Simulation summary

- GaP, S_P–V_Ga, charge -1, spin 1/2, about Cs symmetry, nucleus: Ga with 4 P at 2.34 to 2.38 Å, 2.34 Å from the atom with the most spin, mean of 2 alike: r2SCAN on HSE06 geometries (remark: the isotropic part lacks core polarization; in a test radical the isotropic part was over 25% off the all-electron value) isotropic ⁶⁹Ga hyperfine coupling a -34.3 MHz, axial ⁶⁹Ga hyperfine coupling b (A∥ = a + 2b) 0.91 MHz